Calculated properties

PBEsol ΔSCF on r²SCAN+rVV10 geometries gives a Cl atom (in ClH2Si; bonded to Si) of the adsorbed product of the step O-H* + SiH2Cl2 → O-SiH2Cl* + HCl on hydroxylated w-ZnO(10-10), 3.0 OH_t + 3.0 OH_b + 3.0 H2O per nm² (adsorbed at a surface density of 0.75 × 10¹⁴ per cm²) (remark: not checked against measurements; the product may have lower forms) a core-level Cl 2p3/2 binding-energy shift (relative to Cl bonded to Si in gaseous SiH2Cl2) of -2.05 eV.
a mean-field microkinetic model on optB88-vdW//rev-vdW-DF2 (worse than guessing on published processes) predicts that thermal ALD of HfSi on Si-terminated HfSi(210) (axes b < c < a) from Hf(N(CH3)2)3Cp, then Si2Cl6, then H2 (doses: 10 Pa for 2 s then 100 Pa for 10 s then 100 Pa for 10 s, with 5 s purges) (remark: this model missed its lab check; the model has no sink for the precursor's carbon, so any that stays limits growth; some by-products' volatility is assumed; no growth of HfSi, with solid HfC favoured; that may be false, as this functional puts deposition too far uphill; not yet steady) has a net Hf growth per cycle (400 °C) of 0.057 atoms/nm² and a net Si growth per cycle (400 °C) of 0.038 atoms/nm².
HSE06 on r²SCAN geometries predicts that an O atom (bonded to 2 In and 2 Zn at 2.05 to 2.22 Å) in amorphous oxide of In and Zn in the atomic ratio 5:1 (undefected host, quenched structure no. 4) (remark: such values missed their lab check; a learned potential made the glass) has a quadrupole coupling C_Q of ¹⁷O of 4.33 MHz.
r²SCAN+rVV10 with PBEsol's Born charges and ε∞ predicts that a rock-salt CaO supercell with 2 of its 16 Ca atoms replaced by Zn (one quasi-random cell, stress-free, space group Fmm2, pseudocubic axes a ≤ b ≤ c, single domain at 0 K and fixed strain) (remark: this method missed its lab check; functionals disagree on whether it's polar) has a mean static permittivity of 36.7, a static permittivity along a of 28.1, a static permittivity along b of 41.0 and a static permittivity along c of 41.0.
r²SCAN ΔSCF on r²SCAN+rVV10 geometries gives a C atom (in C11H10Co2O5; bonded to O and Co, and to 3 Mo of the surface; one of 4 alike) of the adsorbed product of the step CCTBA → CO* + C11H10Co2O5* (CCTBA dissociates at its Co-C bond) on bare Mo(110) (coverage 0.89 per nm²) (remark: not checked against measurements; the product may have lower forms) a core-level C 1s binding-energy shift (relative to C bonded to O and Co in gaseous CCTBA, a mean over 6 such atoms, after adding the adsorbate-free surface's work function) of -3.95 eV, an initial-state part of the C 1s shift (relative to C bonded to O and Co in gaseous CCTBA, a mean over 6 such atoms, after adding the adsorbate-free surface's work function) of -0.54 eV and a final-state (screening) part of the C 1s shift (relative to C bonded to O and Co in gaseous CCTBA, a mean over 6 such atoms, after adding the adsorbate-free surface's work function) of -3.41 eV.
B3LYP-D4/C-PCM predicts that the third transition state for cleavage of the Si–N bond in the SiCN cluster model Si(OH)3-N(CH3)SiH3 by OH⁻ in aqueous solution (3 further explicit waters, etchant at 1 mol/L, associative path; at this point: Si-N breaks) has a Si-N distance (bond to the leaving group) of 2.350 Å and a magnitude of the imaginary frequency of 155 cm-1.
RPBE on r²SCAN geometries predicts that the recoil ejection of GeHCl2 from the surface of clean Ge(100)-p(2×2) buckled-dimer surface after addition of 6.3 HCl per nm² (recoil group: whole GeHCl2, direction: outward normal, surface attachment: 1 Ge-Ge bond, depth of group's Ge below highest atom: 1.80 Å, cell: 1.28 nm², temperature: 0 K) (remark: the same calculation in r2SCAN missed its lab check on differences between elements' cohesive energies) has a frozen-atom removal energy (to take neutral GeHCl2 far away with every atom frozen) of 1.60 eV.
r²SCAN+rVV10 predicts that the reaction Si-O + NH3 → Si-NH2 + H-O of one molecule with one Si-O bond in non-crystalline HfSiO4 (one typical site, d(Si–O) = 1.59 Å, ∠Si–O–Hf = 157°, attacked Si coordination 4 O, leaving O coordination 1 Si + 1 Hf) (remark: a learned potential made the glass; other bonds change too; the attacked bond doesn't fully break) has a zero-point correction to the reaction energy (from the free gas and the empty glass) of 0.08 eV.
binary-encounter-Bethe (BEB) theory on G0W0 levels//ωB97X-D3(BJ) gives gaseous SnMe3(OMe) (name: methoxotrimethyltin) (remark: not checked against measurements) an electron energy at the peak of the ionization cross section of 72 eV.
r²SCAN ΔSCF on r²SCAN+rVV10 geometries predicts that a surface Si atom (bonded to 3 N, and to As of the adsorbate; 0.3 Å below the adsorbate-free surface's top heavy atom) beside intact adsorbed AsH3 on bare (0001) face of beta-Si3N4 (adsorbed at a surface density of 0.67 × 10¹⁴ per cm²) (remark: its lab check passed, but had no case like this; the surface is metastable, as it has a lower form; at best metastable, as a reacted form is lower) has a core-level Si 2p3/2 binding energy (from the vacuum level of the adsorbate-free surface, calibrated to one measured line) of 106.77 eV, a core-level Si 2p3/2 binding-energy shift (relative to the substrate's own line) of -0.03 eV, an initial-state part of the Si 2p3/2 shift (relative to the substrate's own line) of 0.11 eV and a final-state (screening) part of the Si 2p3/2 shift (relative to the substrate's own line) of -0.14 eV.
ωB97X-D3(BJ) predicts that the gas-phase reaction MoOCl4 + CH3C(O)OH → MoO(CH3C(O)O)Cl3 + HCl has a Mo-Cl distance (reacting bond in the first reactant) of 2.27 Å, a Mo-Cl Mayer bond order (reacting bond in the first reactant) of 1.09, a Hirshfeld charge on the Mo in the first reactant of 0.82 e, a H-O distance (reacting bond in the second reactant) of 0.97 Å and a H-O Mayer bond order (reacting bond in the second reactant) of 0.95.
optB88-vdW//rev-vdW-DF2 gives the reaction SiH3SiH* → SiH3* + SiH* on Ni/Si-terminated NiSi(010) (axes b < a < c) (remark: not checked against measurements; a pose with a barely broken bond is lower) a reaction energy (each species adsorbed separately) of -0.10 eV.